Calculated properties

Sn₅SiN₈ [Pm, monoclinic]; PBEsol (remark: doubtful: the cell and its end members may not have kept one structure); formation energy referenced to the P63/m phases of Si₃N₄ and Sn₃N₄: 67.19 meV atom⁻¹
α-magnesium sesquicarbide, +2.25% shear strain between [001] and [010]; HISS; computed Eg^dir: 3.878 eV